Calculated properties

The (001) face of tetragonal titanium iron aluminum antimonide (Ti₂Fe₄AlSb) (P4/mmm) (NSP calculation) was studied in r2SCAN, where its surface formation energy equals 2.84 J m-2.
Within r2SCAN, rhombohedral yttrium gallium antimonide (Y₂Ga₂Sb) (R3̄m) (NSP calculation) is found to have a theoretical E_g of 0.00 eV.
rhombohedral gallium aluminum telluride (GaAl₃Te₅) (R32) was studied in r2SCAN+rVV10, where its net magnetization equals 0.00 Bohr magnetons per atom.
KCo4Si8 (P-3m1) was studied in r2SCAN, where its net magnetization equals 0.00 Bohr magnetons per atom.
tetragonal BeTi₃Ge₄Sb₂ (P4/nmm) was studied in r2SCAN, where its shear modulus equals 87 GPa and its tensile modulus equals 207 GPa.
trigonal ZrHf₃AsN₄Te (P3m1) was studied in r2SCAN, where its formation energy per atom equals -1.60 eV atom⁻¹.
Within r2SCAN+U+rVV10, Ni(NO3)2 (P-3) (remark: the magnetic order is undecided) is found to have a net magnetization of 0.22 Bohr magnetons per atom.
Within r2SCAN, the (331) surface of ScNi4In (F-43m) (no spin) is found to have a surface formation energy of 1.98 J m-2.
Within r2SCAN+U, tetragonal copper nickel oxide (CuNi₄O₅) (I4/m) is found to have a mean atomic volume of 9.2 Å3/atom.
Zr2HTe (P4/nmm) was studied in r2SCAN+rVV10, where its density ρ equals 6.82 g/cc, its energy of cohesion equals 4.94 eV atom⁻¹ and its DOS at E_F equals 0.315 per eV per atom.
Within r2SCAN+rVV10, monoclinic MoSn₅AlCd₅Ag₁₂Te₁₂Se₁₂ (C2) is found to have a mean atomic volume of 29.8 Å3/atom.
Within r2SCAN, monoclinic beryllium zirconium nitride (Be₄ZrN₄) (C2/c) is found to have a compression modulus of 210 GPa.
Within HSE06, hexagonal ordered In₀.₅Ga₀.₅Te (P6₃mc) is found to have a theoretical E_g^dir of 1.30 eV, a theoretical band gap including spin-orbit coupling of 1.16 eV, a density ρ of 5.10 g/cc and an energy relative to the most stable decomposition products of 24 meV atom⁻¹.
Within r2SCAN, Hᵢ in cubic thorium platinum antimonide (Th₃Pt₃Sb₄) (I4̄3d) is found to have a binding energy of a single interstitial H atom of -1.21 eV, a V(host + one H atom) − V(host) of 4.7 Å3 and a change in total magnetic moment of the cell on adding one H atom of 0.00 μ_B.
α-Ga₄GeO₈ (C2/m) was studied in r2SCAN, where its formation energy per atom equals -2.02 eV atom⁻¹.
The (201) surface of BaCuSi (P213) was studied in r2SCAN+rVV10, where its vacuum work function equals 3.06 eV.